According to r2SCAN, Ga2 Ge1 O4 [Ama2, orthorhombic] (T = 600 K) has a third-order anharmonic force in classically sampled thermal configurations as a percent of the harmonic force of 24, a four-phonon percentage of the total scattering rate of heat-carrying phonons of 41 and an off-diagonal contribution to lattice thermal conductivity in percent of 23. According to r2SCAN+rVV10, Fe1 Se2 Tl1 [C2/m, monoclinic] (T = 300 K) has a third-order anharmonic force in classically sampled thermal configurations as a percent of the harmonic force of 21, a four-phonon percentage of the total scattering rate of heat-carrying phonons of 26 and an off-diagonal contribution to lattice thermal conductivity in percent of 16. According to r2SCAN, O4 Sn1 Ti1 [I4̄m2, tetragonal] (T = 600 K) has a third-order anharmonic force in classically sampled thermal configurations as a percent of the harmonic force of 19, a four-phonon percentage of the total scattering rate of heat-carrying phonons of 16 and an off-diagonal contribution to lattice thermal conductivity in percent of 16. At the r2SCAN+rVV10 level, LaTeCl [P4/nmm] (at 300 K) shows a third-order anharmonic force in classically sampled thermal configurations as a percent of the harmonic force of 16, a four-phonon percentage of the total scattering rate of heat-carrying phonons of 8 and an off-diagonal contribution to lattice thermal conductivity in percent of 3. According to r2SCAN+U, rhombohedral La₂CoMnO₆ (T = 600 K) has a third-order anharmonic force in classically sampled thermal configurations as a percent of the harmonic force of 20, a four-phonon percentage of the total scattering rate of heat-carrying phonons of 28 and an off-diagonal contribution to lattice thermal conductivity in percent of 42. According to r2SCAN+U, Sr2BiNiO6 [I4/m] (at 300 K) has a third-order anharmonic force in classically sampled thermal configurations as a percent of the harmonic force of 18, a four-phonon percentage of the total scattering rate of heat-carrying phonons of 12 and an off-diagonal contribution to lattice thermal conductivity in percent of 18. According to r2SCAN, Zn₂SiO₄ phase III (T = 300 K) has a third-order anharmonic force in classically sampled thermal configurations as a percent of the harmonic force of 15, a four-phonon percentage of the total scattering rate of heat-carrying phonons of 9 and an off-diagonal contribution to lattice thermal conductivity in percent of 2. According to r2SCAN, Ag2 Ba1 Ca1 P2 [P3̄m1, trigonal] (T = 300 K) has a third-order anharmonic force in classically sampled thermal configurations as a percent of the harmonic force of 22, a four-phonon percentage of the total scattering rate of heat-carrying phonons of 11 and an off-diagonal contribution to lattice thermal conductivity in percent of 4.